Calculated properties

| formula | system | functional | remark | vertical IP [eV] | adiabatic IP [eV] | vertical electron affinity EA_v [eV] |
|---|---|---|---|---|---|---|
| gaseous NbCl2 | name: niobium dichloride | CCSD(T)//ωB97X-D3(BJ) | not checked against measurements | 8.41 | 8.13 | 1.32 |